Relaxed structures from a DFT study of Ge on Ga's site at the Ga core of the Lomer edge dislocation in GaAs (F-43m)

They can include metastable forms and reference structures, such as a clean host or a free molecule. Learned potentials proposed many of the starting structures, and made any amorphous part.

The defect in the dipole's cell (As280Ga279Ge, net moment 1 μB), relaxed in r2SCAN:
560
Lattice="19.9079 -20.1493 -2.0116 19.9108 20.1493 1.9971 0 0 16.0337" pbc="T T T"
Ga 19.949 -18.001 -0.008
As 22.044 -16.562 -0.009
As 18.08 -16.501 -0.007
Ga 24.437 -12.285 -0.01
Ga 20.448 -12.245 -0.007
Ga 16.548 -12.145 -0.007
Ga 12.632 -11.983 -0.005
As 26.512 -10.888 -0.011
As 18.534 -10.754 -0.006
As 22.46 -10.81 -0.008
As 10.615 -10.677 -0.003
As 14.64 -10.681 -0.005
Ga 8.63 -6.677 -0.005
Ga 12.605 -6.683 -0.005
Ga 16.5 -6.559 -0.01
Ga 20.379 -6.478 -0.007
Ga 24.391 -6.467 -0.01
Ga 28.481 -6.385 -0.011
Ga 32.574 -6.385 -0.012
As 10.621 -5.37 0.004
As 6.728 -5.222 -0.003
As 14.498 -5.215 -0.011
As 18.362 -5.039 -0.004
As 22.326 -5.027 -0.008
As 26.366 -4.976 -0.009
As 34.687 -4.976 -0.014
As 30.527 -4.866 -0.011
Ga 9.387 -1.222 0.011
Ga 11.818 -1.199 0.009
Ga 5.543 -0.82 0.001
Ga 15.689 -0.819 0.001
Ga 1.536 -0.74 0
Ga 19.7 -0.741 -0.006
Ga 23.735 -0.697 -0.007
Ga 37.319 -0.696 -0.015
Ga 27.808 -0.624 -0.011
Ga 33.245 -0.624 -0.012
As 19.553 -19.401 1.996
Ga 18.3 -15.089 1.997
Ga 22.259 -15.139 1.995
As 20.334 -13.665 1.997
As 24.347 -13.738 1.994
As 16.477 -13.52 1.998
Ga 18.532 -9.356 1.996
Ga 22.464 -9.364 1.996
Ga 26.506 -9.398 1.993
Ga 10.616 -9.333 2
Ga 14.631 -9.335 1.999
As 8.607 -8.015 2.001
As 12.627 -8.018 2.001
As 16.576 -7.927 1.996
As 20.476 -7.9 1.997
As 24.471 -7.928 1.995
As 28.511 -7.882 1.993
Ga 10.616 -4.027 2.003
Ga 6.838 -3.86 2.001
Ga 14.392 -3.857 1.998
Ga 18.171 -3.624 1.998
Ga 22.14 -3.595 1.995
Ga 26.232 -3.518 1.995
Ga 34.822 -3.518 1.991
Ga 30.528 -3.367 1.993
As 8.791 -2.513 2.003
As 12.44 -2.51 1.991
As 5.115 -2.213 2.003
As 16.116 -2.213 2.001
As 20.055 -2.145 1.997
As 24.065 -2.117 1.997
As 36.989 -2.116 1.989
As 28.224 -2.017 1.993
As 32.829 -2.018 1.992
Ga 8.183 1.917 2.006
Ga 13.043 1.921 2.006
Ga 4.053 2.102 2.005
Ga 17.179 2.103 1.999
Ga 21.194 2.148 1.998
Ga 25.118 2.211 1.995
Ga 35.935 2.21 1.991
Ga 28.79 2.677 1.995
Ga 32.259 2.674 1.991
As 10.615 3.11 2.002
As 6.241 3.47 2.002
As 14.989 3.468 1.999
As 19.097 3.586 1.998
As 23.061 3.649 1.996
As 26.768 3.932 1.995
As 34.282 3.929 1.991
As 30.526 4.274 1.993
Ga 8.603 7.721 2.002
Ga 12.633 7.722 2.001
Ga 16.705 7.86 1.997
Ga 20.695 7.904 1.996
Ga 24.593 8.007 1.996
Ga 28.51 8.166 1.994
As 10.618 9.242 2
As 14.631 9.261 2
As 18.681 9.337 1.996
As 22.607 9.396 1.996
As 26.503 9.469 1.996
Ga 24.64 13.586 1.994
Ga 16.756 13.683 1.999
Ga 20.766 13.673 1.997
As 18.819 15.123 1.998
As 22.783 15.111 1.997
Ga 19.949 -18.001 4
As 22.044 -16.563 3.999
As 18.08 -16.501 4.001
Ga 24.436 -12.285 3.999
Ga 20.445 -12.242 4.001
Ga 16.548 -12.143 4.002
Ga 12.632 -11.981 4.003
As 26.512 -10.888 3.997
As 22.46 -10.809 4
As 10.616 -10.673 4.004
As 14.64 -10.68 4.002
As 18.531 -10.749 4.001
Ga 8.631 -6.673 4.005
Ga 12.601 -6.674 4.003
Ga 16.501 -6.56 4.002
Ga 20.378 -6.475 4
Ga 24.39 -6.467 3.999
Ga 28.481 -6.384 3.997
Ga 32.574 -6.385 3.996
As 10.617 -5.362 4.004
As 6.727 -5.221 4.005
As 14.503 -5.22 4.003
As 18.36 -5.037 4.001
As 22.326 -5.027 4
As 26.366 -4.976 3.999
As 34.687 -4.976 3.995
As 30.527 -4.865 3.997
Ga 9.397 -1.232 4.005
Ga 11.832 -1.23 4.004
Ga 5.547 -0.819 4.007
Ga 15.683 -0.816 4.002
Ga 1.536 -0.74 4.008
Ga 19.698 -0.739 4.001
Ga 23.735 -0.697 4.001
Ga 37.319 -0.697 3.993
Ga 27.808 -0.624 3.998
Ga 33.245 -0.624 3.996
As 7.748 0.531 4.006
As 13.482 0.531 4.003
As 3.675 0.698 4.008
As 17.557 0.699 4.001
As 21.59 0.748 4.001
As 25.617 0.83 3.999
As 35.436 0.829 3.995
As 29.28 1.34 3.999
As 31.769 1.337 3.995
Ga 10.617 4.641 4.005
Ga 6.405 4.915 4.006
Ga 14.828 4.914 4.003
Ga 18.883 5.009 4.003
Ga 22.843 5.061 4
Ga 26.678 5.303 4
Ga 34.373 5.301 3.995
Ga 30.526 5.572 3.997
As 8.583 6.214 4.005
As 12.65 6.215 4.004
As 16.794 6.409 4.004
As 20.807 6.484 4.001
As 24.664 6.632 4
As 28.517 6.835 3.999
As 32.536 6.834 3.997
Ga 10.619 10.748 4.005
Ga 14.639 10.751 4.004
Ga 18.678 10.782 4.002
Ga 22.608 10.791 4
Ga 26.514 10.816 3.999
As 16.673 12.221 4.003
As 20.666 12.248 4.001
As 24.564 12.218 3.999
As 12.634 12.266 4.004
Ga 22.974 16.524 4.001
Ga 19.006 16.555 4.002
As 21.09 18.004 4.001
As 19.553 -19.401 6.004
Ga 18.3 -15.09 6.005
Ga 22.26 -15.14 6.003
As 20.335 -13.665 6.004
As 24.349 -13.739 6.003
As 16.477 -13.52 6.005
Ga 18.533 -9.356 6.006
Ga 22.464 -9.364 6.004
Ga 26.506 -9.398 6.001
Ga 10.616 -9.333 6.009
Ga 14.631 -9.335 6.006
As 8.607 -8.015 6.009
As 12.627 -8.018 6.006
As 16.577 -7.927 6.008
As 20.476 -7.9 6.004
As 24.471 -7.928 6.003
As 28.511 -7.882 6.002
Ga 10.617 -4.027 6.006
Ga 6.839 -3.86 6.009
Ga 14.392 -3.857 6.008
Ga 18.171 -3.624 6.004
Ga 22.14 -3.595 6.004
Ga 26.232 -3.518 6.003
Ga 34.822 -3.518 5.999
Ga 30.528 -3.367 6.001
As 8.791 -2.513 6.007
As 12.44 -2.511 6.017
As 5.116 -2.213 6.01
As 16.116 -2.213 6.004
As 20.055 -2.145 6.004
As 24.065 -2.117 6.005
As 36.989 -2.116 5.998
As 28.224 -2.017 6.002
As 32.829 -2.018 6
Ga 8.183 1.917 6.005
Ga 13.043 1.922 6
Ga 4.053 2.102 6.011
Ga 17.179 2.103 6.004
Ga 21.193 2.148 6.005
Ga 25.118 2.211 6.004
Ga 35.935 2.21 5.999
Ga 28.79 2.677 6.003
Ga 32.259 2.674 5.999
As 10.616 3.11 6.007
As 6.242 3.47 6.01
As 14.989 3.468 6.007
As 19.097 3.585 6.007
As 23.061 3.649 6.004
As 26.768 3.932 6.003
As 34.282 3.929 5.999
As 30.526 4.273 6.001
Ga 8.603 7.721 6.008
Ga 12.633 7.722 6.007
Ga 16.705 7.86 6.01
Ga 20.696 7.906 6.005
Ga 24.595 8.009 6.004
Ga 28.511 8.169 6.002
As 10.618 9.242 6.009
As 14.631 9.261 6.009
As 18.681 9.337 6.007
As 22.608 9.398 6.005
As 26.504 9.472 6.003
Ga 24.641 13.587 6.003
Ga 16.755 13.683 6.007
Ga 20.766 13.673 6.005
As 18.819 15.123 6.006
As 22.782 15.111 6.004
Ga 19.951 -18.001 8.008
As 22.046 -16.563 8.007
As 18.082 -16.501 8.009
Ga 24.436 -12.285 8.006
Ga 20.448 -12.244 8.008
Ga 16.548 -12.144 8.009
Ga 12.632 -11.983 8.011
As 26.513 -10.888 8.006
As 18.534 -10.754 8.008
As 22.46 -10.81 8.008
As 10.616 -10.677 8.011
As 14.64 -10.681 8.009
Ga 8.63 -6.677 8.015
Ga 12.605 -6.683 8.012
Ga 16.5 -6.559 8.014
Ga 20.379 -6.478 8.008
Ga 24.391 -6.467 8.007
Ga 28.481 -6.385 8.006
Ga 32.574 -6.385 8.005
As 10.621 -5.37 8.005
As 6.729 -5.221 8.014
As 14.499 -5.215 8.017
As 18.362 -5.04 8.007
As 22.326 -5.027 8.008
As 26.366 -4.976 8.008
As 34.687 -4.976 8.003
As 30.527 -4.866 8.005
Ga 9.389 -1.222 7.999
Ga 11.819 -1.2 8
Ga 5.543 -0.82 8.012
Ga 15.688 -0.819 8.004
Ga 1.536 -0.74 8.016
Ga 19.7 -0.741 8.008
Ga 23.735 -0.697 8.009
Ga 37.319 -0.696 8.002
Ga 27.808 -0.624 8.006
Ga 33.245 -0.624 8.005
As 7.742 0.536 8.012
As 13.488 0.537 8.007
As 3.675 0.699 8.016
As 17.558 0.699 8.008
As 21.589 0.748 8.01
As 25.617 0.83 8.008
As 35.437 0.829 8.003
As 29.28 1.34 8.007
As 31.769 1.337 8.004
Ga 10.618 4.645 8.004
Ga 6.407 4.913 8.013
Ga 14.821 4.904 8.015
Ga 18.881 5.009 8.011
Ga 22.842 5.061 8.008
Ga 26.678 5.303 8.007
Ga 34.374 5.301 8.003
Ga 30.526 5.572 8.005
As 8.583 6.215 8.013
As 12.65 6.215 8.012
As 16.789 6.403 8.016
As 20.806 6.483 8.009
As 24.663 6.632 8.008
As 28.516 6.834 8.006
As 32.536 6.834 8.004
Ga 10.619 10.749 8.012
Ga 14.639 10.752 8.013
Ga 18.679 10.785 8.011
Ga 22.608 10.791 8.009
Ga 26.514 10.816 8.008
As 16.673 12.221 8.011
As 20.667 12.249 8.01
As 24.564 12.219 8.008
As 12.634 12.267 8.013
Ga 22.974 16.524 8.008
Ga 19.006 16.555 8.01
As 21.09 18.004 8.009
As 19.559 -19.401 10.013
Ga 18.301 -15.09 10.014
Ga 22.26 -15.14 10.011
As 20.335 -13.665 10.013
As 24.349 -13.738 10.011
As 16.478 -13.52 10.014
Ga 18.538 -9.362 10.012
Ga 22.466 -9.365 10.012
Ga 26.507 -9.398 10.01
Ga 10.615 -9.34 10.016
Ga 14.633 -9.34 10.015
As 8.606 -8.022 10.016
As 12.626 -8.025 10.013
As 16.582 -7.936 10.012
As 20.477 -7.901 10.012
As 24.472 -7.928 10.011
As 28.511 -7.882 10.01
Ga 10.608 -4.061 10.016
Ga 6.831 -3.867 10.023
Ga 14.418 -3.87 10.035
Ga 18.18 -3.633 10.012
Ga 22.142 -3.597 10.012
Ga 26.233 -3.518 10.012
Ga 34.823 -3.518 10.008
Ga 30.528 -3.367 10.01
As 8.801 -2.528 9.995
As 12.436 -2.529 10.009
As 5.119 -2.211 10.019
As 16.126 -2.215 10.007
As 20.056 -2.146 10.013
As 24.065 -2.117 10.013
As 36.991 -2.116 10.006
As 28.224 -2.016 10.011
As 32.83 -2.017 10.009
Ga 8.193 1.922 10.007
Ga 13.016 1.918 9.998
Ga 4.056 2.103 10.018
Ga 17.176 2.101 10.011
Ga 21.191 2.148 10.014
Ga 25.117 2.211 10.012
Ga 35.936 2.21 10.007
Ga 28.79 2.677 10.011
Ga 32.259 2.674 10.008
As 10.612 3.117 10.013
As 6.246 3.469 10.02
As 14.978 3.455 10.026
As 19.094 3.585 10.016
As 23.059 3.649 10.013
As 26.767 3.932 10.011
As 34.283 3.929 10.008
As 30.526 4.273 10.009
Ga 8.604 7.722 10.016
Ga 12.632 7.723 10.016
Ga 16.706 7.862 10.016
Ga 20.695 7.905 10.013
Ga 24.593 8.007 10.012
Ga 28.51 8.166 10.01
As 10.617 9.243 10.017
As 14.631 9.261 10.017
As 18.681 9.338 10.014
As 22.608 9.397 10.013
As 26.503 9.469 10.01
Ga 24.641 13.587 10.013
Ga 16.756 13.683 10.016
Ga 20.767 13.673 10.014
As 18.819 15.123 10.015
As 22.784 15.112 10.013
Ga 19.951 -18.001 12.017
As 22.046 -16.563 12.015
As 18.082 -16.501 12.018
Ga 24.437 -12.285 12.015
Ga 20.448 -12.245 12.017
Ga 16.549 -12.145 12.018
Ga 12.632 -11.984 12.02
As 26.513 -10.888 12.014
As 18.534 -10.754 12.018
As 22.46 -10.81 12.016
As 10.615 -10.678 12.021
As 14.64 -10.683 12.019
Ga 8.625 -6.689 12.022
Ga 12.601 -6.694 12.02
Ga 16.516 -6.575 12.019
Ga 20.383 -6.48 12.017
Ga 24.392 -6.468 12.015
Ga 28.481 -6.385 12.015
Ga 32.574 -6.385 12.013
As 10.616 -5.382 12.021
As 6.726 -5.229 12.022
As 14.51 -5.244 12.02
As 18.365 -5.041 12.018
As 22.328 -5.028 12.016
As 26.367 -4.976 12.016
As 34.687 -4.976 12.012
As 30.527 -4.865 12.014
Ga 9.325 -1.298 12.022
Ge 11.834 -1.283 12.021
Ga 5.554 -0.823 12.023
Ga 15.709 -0.846 12.019
Ga 1.542 -0.741 12.025
Ga 19.698 -0.744 12.018
Ga 23.734 -0.698 12.018
Ga 37.322 -0.697 12.01
Ga 27.807 -0.624 12.015
Ga 33.246 -0.624 12.013
As 7.777 0.544 12.023
As 13.469 0.511 12.02
As 3.687 0.701 12.024
As 17.551 0.702 12.018
As 21.586 0.748 12.018
As 25.615 0.83 12.016
As 35.439 0.829 12.012
As 29.28 1.34 12.016
As 31.769 1.337 12.012
Ga 10.618 4.646 12.022
Ga 6.407 4.915 12.023
Ga 14.824 4.914 12.02
Ga 18.881 5.009 12.019
Ga 22.841 5.061 12.017
Ga 26.677 5.303 12.016
Ga 34.374 5.301 12.012
Ga 30.526 5.572 12.013
As 8.584 6.216 12.022
As 12.65 6.217 12.021
As 16.792 6.407 12.02
As 20.806 6.483 12.017
As 24.663 6.631 12.016
As 28.516 6.834 12.014
As 32.536 6.834 12.012
Ga 10.619 10.749 12.021
Ga 14.638 10.752 12.021
Ga 18.678 10.784 12.019
Ga 22.607 10.789 12.017
Ga 26.511 10.811 12.015
As 16.672 12.221 12.02
As 20.666 12.249 12.018
As 24.562 12.216 12.015
As 12.634 12.267 12.021
Ga 22.975 16.523 12.017
Ga 19.007 16.555 12.019
As 21.093 18.005 12.018
As 19.553 -19.401 14.021
Ga 18.3 -15.09 14.022
Ga 22.26 -15.14 14.02
As 20.335 -13.665 14.022
As 24.349 -13.739 14.019
As 16.478 -13.52 14.023
Ga 18.538 -9.362 14.023
Ga 22.466 -9.365 14.021
Ga 26.507 -9.398 14.019
Ga 10.615 -9.34 14.026
Ga 14.632 -9.34 14.023
As 8.606 -8.023 14.028
As 12.626 -8.026 14.027
As 16.581 -7.936 14.025
As 20.477 -7.901 14.022
As 24.472 -7.928 14.02
As 28.511 -7.882 14.019
Ga 10.607 -4.061 14.026
Ga 6.831 -3.868 14.022
Ga 14.418 -3.87 14.005
Ga 18.18 -3.633 14.024
Ga 22.142 -3.596 14.021
Ga 26.233 -3.518 14.02
Ga 34.823 -3.518 14.016
Ga 30.528 -3.367 14.018
As 8.8 -2.528 14.048
As 12.435 -2.529 14.034
As 5.119 -2.211 14.028
As 16.126 -2.215 14.031
As 20.056 -2.146 14.022
As 24.065 -2.117 14.022
As 36.991 -2.116 14.014
As 28.224 -2.016 14.019
As 32.83 -2.017 14.017
Ga 8.193 1.922 14.038
Ga 13.017 1.918 14.041
Ga 4.057 2.103 14.03
Ga 17.176 2.101 14.024
Ga 21.191 2.148 14.023
Ga 25.117 2.211 14.021
Ga 35.936 2.21 14.016
Ga 28.79 2.677 14.02
Ga 32.259 2.674 14.016
As 10.612 3.117 14.029
As 6.246 3.469 14.026
As 14.979 3.455 14.014
As 19.094 3.585 14.023
As 23.059 3.649 14.021
As 26.767 3.932 14.02
As 34.283 3.929 14.016
As 30.526 4.273 14.018
Ga 8.604 7.722 14.027
Ga 12.632 7.723 14.026
Ga 16.705 7.862 14.024
Ga 20.694 7.905 14.022
Ga 24.593 8.006 14.021
Ga 28.509 8.165 14.019
As 10.617 9.243 14.026
As 14.631 9.261 14.025
As 18.681 9.338 14.023
As 22.607 9.396 14.021
As 26.503 9.469 14.02
Ga 24.636 13.582 14.02
Ga 16.755 13.683 14.024
Ga 20.765 13.672 14.022
As 18.819 15.123 14.023
As 22.782 15.111 14.021
As 7.741 0.537 16.033
As 13.488 0.537 16.033
As 3.674 0.7 16.033
As 17.558 0.699 16.027
As 21.589 0.748 16.027
As 25.617 0.83 16.024
As 35.436 0.83 16.02
As 29.28 1.34 16.024
As 31.769 1.337 16.021
Ga 10.618 4.645 16.038
Ga 6.407 4.913 16.032
Ga 14.821 4.905 16.025
Ga 18.881 5.008 16.028
Ga 22.841 5.06 16.025
Ga 26.677 5.303 16.024
Ga 34.374 5.301 16.02
Ga 30.526 5.572 16.022
As 8.583 6.215 16.031
As 12.65 6.215 16.029
As 16.789 6.403 16.025
As 20.806 6.483 16.026
As 24.663 6.631 16.025
As 28.516 6.834 16.024
As 32.536 6.834 16.022
Ga 10.619 10.749 16.03
Ga 14.639 10.752 16.03
Ga 18.679 10.784 16.027
Ga 22.606 10.789 16.026
Ga 26.511 10.811 16.025
As 16.672 12.221 16.028
As 20.666 12.249 16.026
As 24.562 12.216 16.025
As 12.634 12.267 16.029
Ga 22.975 16.522 16.026
Ga 19.007 16.555 16.027
As 21.093 18.005 16.026
